Simulation summary

transition-state theory with Eckart tunneling on ωB97M-V//ωB97X-D3(BJ) gives the gas-phase reaction WCl5 + HOSiH2OSiH2OH → W(OSiH2OSiH2OH)Cl4 + HCl (second reactant: a molecular model of a pair of neighbouring silanols; surface modeled: silica) (remark: not checked against measurements; a proton relay through the neighboring OH wasn't searched, and can be far lower; overstated, as the saddle lies below the reactants; strong spin-orbit coupling is left out) a log10 of the rate constant in cm³ molecule⁻¹ s⁻¹ (100 °C, high-pressure limit) of -13.8, a log10 of the rate constant in cm³ molecule⁻¹ s⁻¹ (200 °C, high-pressure limit) of -14.2, a log10 of the rate constant in cm³ molecule⁻¹ s⁻¹ (300 °C, high-pressure limit) of -14.5 and a log10 of the rate constant in cm³ molecule⁻¹ s⁻¹ (400 °C, high-pressure limit) of -14.7.
r2SCAN gives LiTaO3 (R3c) (structure type LiNbO3, uniaxial strain ⊥ (11-20), laterally clamped) a distance between the Li-O neighbours that the load stretches most (at 9% tensile strain) of 2.639 Å, a distance between the Li-O neighbours that the load stretches most (at 12% tensile strain) of 2.965 Å, a distance between the Li-O neighbours that the load stretches most (at 15% tensile strain) of 3.241 Å and a distance between the Li-O neighbours that the load stretches most (at 18% tensile strain) of 3.474 Å.